DFT-PBEsol run on Pb2CaS3 [No. 164] finished: elastic stiffness coefficient c13 = 46.29 GPa, elastic stiffness coefficient c33 = 93.55 GPa, elastic stiffness coefficient c44 = 49.29 GPa, ν_VRH = 0.265, aggregate compressional wave velocity VP = 4.145 km/s, polycrystalline transverse sound velocity = 2.345 km/s
DFT-PBEsol run on ordered BeSe0.5Te0.5 [No. 122] finished: elastic stiffness coefficient c13 = 46.71 GPa, elastic stiffness coefficient c33 = 113.3 GPa, elastic stiffness coefficient c44 = 58.04 GPa, ν_VRH = 0.225, aggregate compressional wave velocity VP = 5.216 km/s, polycrystalline transverse sound velocity = 3.109 km/s
DFT-HSE06 run on Sc2NiTl [P4/mmm] finished: elastic stiffness coefficient c13 = 57.77 GPa, elastic stiffness coefficient c33 = 129.2 GPa, elastic stiffness coefficient c44 = 42.59 GPa, ν_VRH = 0.292, aggregate compressional wave velocity VP = 4.318 km/s, polycrystalline transverse sound velocity = 2.340 km/s
DFT-PBEsol run on Cd2BeS2Te [No. 119] finished: elastic stiffness coefficient c13 = 52.44 GPa, elastic stiffness coefficient c33 = 83.87 GPa, elastic stiffness coefficient c44 = 15.08 GPa, ν_VRH = 0.369, aggregate compressional wave velocity VP = 4.113 km/s, polycrystalline transverse sound velocity = 1.873 km/s
rVV10 run on Mg2HgI4 [No. 166] finished: elastic stiffness coefficient c13 = 8.40 GPa, elastic stiffness coefficient c33 = 23.13 GPa, elastic stiffness coefficient c44 = 5.90 GPa, ν_VRH = 0.277
DFT-PBEsol run on ordered Cs0.5Rb0.5YSe2 [No. 187] finished: elastic stiffness coefficient c13 = 22.75 GPa, elastic stiffness coefficient c33 = 72.75 GPa, elastic stiffness coefficient c44 = 23.75 GPa, ν_VRH = 0.250, aggregate compressional wave velocity VP = 3.785 km/s, polycrystalline transverse sound velocity = 2.185 km/s
DFT-PBEsol run on ordered SrMg0.5Zn0.5 [No. 160] finished: elastic stiffness coefficient c13 = 12.84 GPa, elastic stiffness coefficient c33 = 17.23 GPa, elastic stiffness coefficient c44 = 7.76 GPa, intraband plasma frequency ωp (isotropic average) = 3.656 eV, basal-plane Drude plasma energy ħω_p = 3.821 eV, unscreened plasma frequency along c = 3.303 eV
DFT-PBEsol run on Nb2Mn [I4/mmm] finished: elastic stiffness coefficient c13 = 158.4 GPa, elastic stiffness coefficient c33 = 308.2 GPa, elastic stiffness coefficient c44 = 63.13 GPa, ν_VRH = 0.356, aggregate compressional wave velocity VP = 5.928 km/s, polycrystalline transverse sound velocity = 2.802 km/s
DFT-r2SCAN run on GaAl4As2Sb3 [I-4m2] finished: elastic stiffness coefficient c13 = 45.00 GPa, elastic stiffness coefficient c33 = 95.15 GPa, elastic stiffness coefficient c44 = 45.52 GPa, ν_VRH = 0.254, Vickers hardness HV from an empirical formula = 5.498 GPa, aggregate compressional wave velocity VP = 5.069 km/s
DFT-PBEsol run on Ta2Ti3CN4 [No. 187] finished: elastic stiffness coefficient c13 = 104.1 GPa, elastic stiffness coefficient c33 = 786.0 GPa, elastic stiffness coefficient c44 = 124.4 GPa, maximum atom-resolved spin moment = 0.285 μB, ν_VRH = 0.248, aggregate compressional wave velocity VP = 7.537 km/s
DFT-PBEsol run on PNSe [No. 145] finished: elastic stiffness coefficient c13 = 25.89 GPa, elastic stiffness coefficient c33 = 105.8 GPa, elastic stiffness coefficient c44 = 33.62 GPa, ν_VRH = 0.231, aggregate compressional wave velocity VP = 4.737 km/s, polycrystalline transverse sound velocity = 2.803 km/s
DFT-PBEsol run on Sc6InGaN8 [R3m] finished: elastic stiffness coefficient c13 = 101.3 GPa, elastic stiffness coefficient c33 = 414.8 GPa, elastic stiffness coefficient c44 = 110.5 GPa, ν_VRH = 0.245, aggregate compressional wave velocity VP = 8.495 km/s, polycrystalline transverse sound velocity = 4.937 km/s
DFT-PBEsol run on CdIn2GeO6 [R-3] finished: elastic stiffness coefficient c13 = 70.66 GPa, elastic stiffness coefficient c33 = 209.7 GPa, elastic stiffness coefficient c44 = 48.38 GPa, ν_VRH = 0.307, aggregate compressional wave velocity VP = 5.703 km/s, polycrystalline transverse sound velocity = 3.006 km/s
DFT-PBEsol run on ZnPdCuSn [No. 119] finished: elastic stiffness coefficient c13 = 101.5 GPa, elastic stiffness coefficient c33 = 181.3 GPa, elastic stiffness coefficient c44 = 41.97 GPa, intraband plasma frequency ωp (isotropic average) = 5.994 eV, basal-plane Drude plasma energy ħω_p = 6.642 eV, unscreened plasma frequency along c = 4.423 eV
DFT-PBEsol run on CsRbLi2Se2 [P4mm] finished: elastic stiffness coefficient c13 = 14.05 GPa, elastic stiffness coefficient c33 = 28.69 GPa, elastic stiffness coefficient c44 = 9.77 GPa, ν_VRH = 0.248, aggregate compressional wave velocity VP = 3.092 km/s, polycrystalline transverse sound velocity = 1.790 km/s
DFT-PBEsol run on RuIr2Cu [P4/mmm] finished: elastic stiffness coefficient c13 = 220.3 GPa, elastic stiffness coefficient c33 = 392.9 GPa, elastic stiffness coefficient c44 = 191.3 GPa, intraband plasma frequency ωp (isotropic average) = 7.090 eV, basal-plane Drude plasma energy ħω_p = 7.627 eV, unscreened plasma frequency along c = 5.873 eV
DFT-PBEsol run on KLuTe2 [R-3m] finished: elastic stiffness coefficient c13 = 18.78 GPa, elastic stiffness coefficient c33 = 50.43 GPa, elastic stiffness coefficient c44 = 20.91 GPa, ν_VRH = 0.241, aggregate compressional wave velocity VP = 3.122 km/s, polycrystalline transverse sound velocity = 1.824 km/s
DFT-HSE06 run on Nb2ReZn [No. 123] finished: elastic stiffness coefficient c13 = 178.1 GPa, elastic stiffness coefficient c33 = 192.7 GPa, elastic stiffness coefficient c44 = 109.3 GPa, ν_VRH = 0.332, aggregate compressional wave velocity VP = 5.144 km/s, polycrystalline transverse sound velocity = 2.578 km/s
DFT-PBEsol run on TaRhCoZn [No. 119] finished: elastic stiffness coefficient c13 = 209.0 GPa, elastic stiffness coefficient c33 = 310.3 GPa, elastic stiffness coefficient c44 = 123.0 GPa, ν_VRH = 0.335, aggregate compressional wave velocity VP = 5.268 km/s, polycrystalline transverse sound velocity = 2.624 km/s
DFT-PBEsol run on Ti2Pt2TlSb [No. 122] finished: elastic stiffness coefficient c13 = 118.2 GPa, elastic stiffness coefficient c33 = 202.2 GPa, elastic stiffness coefficient c44 = 58.62 GPa, ν_VRH = 0.343, aggregate compressional wave velocity VP = 4.336 km/s, polycrystalline transverse sound velocity = 2.122 km/s
DFT-HSE06 run on LuZnGa2 [No. 123] finished: elastic stiffness coefficient c13 = 42.15 GPa, elastic stiffness coefficient c33 = 150.4 GPa, elastic stiffness coefficient c44 = 62.06 GPa, ν_VRH = 0.196, aggregate compressional wave velocity VP = 4.203 km/s, polycrystalline transverse sound velocity = 2.585 km/s
DFT (LDA) run on HfAu2 [No. 139] finished: elastic stiffness coefficient c13 = 149.3 GPa, elastic stiffness coefficient c33 = 340.6 GPa, elastic stiffness coefficient c44 = 75.12 GPa, ν_VRH = 0.399
DFT-PBEsol run on In2Al5As4P3 [No. 160] finished: elastic stiffness coefficient c13 = 39.46 GPa, elastic stiffness coefficient c33 = 140.6 GPa, elastic stiffness coefficient c44 = 32.78 GPa, ν_VRH = 0.279, Vickers hardness HV from an empirical formula = 5.670 GPa, aggregate compressional wave velocity VP = 5.620 km/s
DFT (LDA) run on CsRb2I3 [P-3m1] finished: elastic stiffness coefficient c13 = 14.61 GPa, elastic stiffness coefficient c33 = 18.48 GPa, elastic stiffness coefficient c44 = 13.40 GPa, ν_VRH = 0.335, aggregate compressional wave velocity VP = 2.418 km/s, polycrystalline transverse sound velocity = 1.205 km/s
DFT-PBEsol run on ordered Sc0.5In0.5N [No. 141] finished: elastic stiffness coefficient c13 = 138.1 GPa, elastic stiffness coefficient c33 = 326.2 GPa, elastic stiffness coefficient c44 = 136.6 GPa, ν_VRH = 0.254, aggregate compressional wave velocity VP = 7.278 km/s, polycrystalline transverse sound velocity = 4.181 km/s
DFT-HSE06 run on TiCu2Sb [No. 123] finished: elastic stiffness coefficient c13 = 74.34 GPa, elastic stiffness coefficient c33 = 177.6 GPa, elastic stiffness coefficient c44 = 64.73 GPa, ν_VRH = 0.284, aggregate compressional wave velocity VP = 5.068 km/s, polycrystalline transverse sound velocity = 2.784 km/s
SOGGA run on Li2BeZnSb2 [P-4m2] finished: elastic stiffness coefficient c13 = 35.37 GPa, elastic stiffness coefficient c33 = 85.80 GPa, elastic stiffness coefficient c44 = 35.83 GPa, ν_VRH = 0.249, aggregate compressional wave velocity VP = 4.441 km/s, polycrystalline transverse sound velocity = 2.568 km/s
DFT-HSE06 run on Ag2BiGaO4 [No. 164] finished: elastic stiffness coefficient c13 = 83.02 GPa, elastic stiffness coefficient c33 = 329.4 GPa, elastic stiffness coefficient c44 = 11.12 GPa, ν_VRH = 0.402, aggregate compressional wave velocity VP = 4.239 km/s, polycrystalline transverse sound velocity = 1.713 km/s
DFT-PBEsol run on ZrAgAl [No. 187] finished: elastic stiffness coefficient c13 = 85.21 GPa, elastic stiffness coefficient c33 = 145.2 GPa, elastic stiffness coefficient c44 = 66.07 GPa, ν_VRH = 0.280, aggregate compressional wave velocity VP = 5.388 km/s, polycrystalline transverse sound velocity = 2.980 km/s
BLYP run on KBrF2 [No. 194] finished: elastic stiffness coefficient c13 = 14.67 GPa, elastic stiffness coefficient c33 = 36.16 GPa, elastic stiffness coefficient c44 = 1.26 GPa, ν_VRH = 0.407
DFT-PBEsol run on corundum Ir2O3 finished: elastic stiffness coefficient c13 = 228.9 GPa, elastic stiffness coefficient c33 = 289.1 GPa, elastic stiffness coefficient c44 = 167.0 GPa, ν_VRH = 0.345, aggregate compressional wave velocity VP = 5.463 km/s, polycrystalline transverse sound velocity = 2.657 km/s
DFT-PBEsol run on Mn6ZnGaSn4 [No. 191] finished: elastic stiffness coefficient c13 = 38.92 GPa, elastic stiffness coefficient c33 = 227.1 GPa, elastic stiffness coefficient c44 = 58.94 GPa, maximum atom-resolved spin moment = 2.444 μB, ν_VRH = 0.238, aggregate compressional wave velocity VP = 4.644 km/s